Simulation summary

Ge3Si2 (C2/c, No. 15), neutral Ge self-interstitial (Ge_i), Ge-rich limit, 50-atom supercell
functional: LDA
remark: doubtful: it includes the strain energy of another functional's geometry
defect formation enthalpy ΔHf: 3.13 eV

As3GaIn5P3 (Cm, No. 8), neutral F in an interstitial position (F_i), vs. pure elements, 36 atoms/cell
functional: WC
remark: doubtful: it includes the strain energy of another functional's geometry
defect formation enthalpy ΔHf: -2.31 eV

B2NRh2Sr (I4/mmm, No. 139), neutral N-site vacancy (V_N), vs. pure elements, 30 atoms/cell
functional: PBEsol
defect formation enthalpy ΔHf: 1.77 eV

CaInMg (I4/mmm, No. 139), neutral H in an interstitial position (H_i), vs. pure elements, 30 atoms/cell
functional: PBEsol
defect formation enthalpy ΔHf: -0.30 eV

InZr3 (I4/mmm, No. 139), neutral In-on-Zr antisite (In_Zr) (site 1 of 2), Zr-rich limit, 36-atom supercell
functional: PET-OMAD-S (machine-learned potential)
defect formation enthalpy ΔHf: 0.92 eV

GeTiV (I4/mmm, No. 139), neutral N in an interstitial position (N_i), vs. pure elements, 30 atoms/cell
functional: TPSS
remark: doubtful: it includes the strain energy of another functional's geometry
defect formation enthalpy ΔHf: -2.25 eV

Cu2InO4 (I41/a, No. 88), neutral He in an interstitial position (He_i), vs. pure elements, 28 atoms/cell
functional: MS-PBEl
remark: doubtful: it includes the strain energy of another functional's geometry
defect formation enthalpy ΔHf: 2.94 eV

Ag3BrI2 (Cm, No. 8), neutral Br-site vacancy (V_Br), vs. pure elements, 30 atoms/cell
functional: PBEsol
defect formation enthalpy ΔHf: 2.57 eV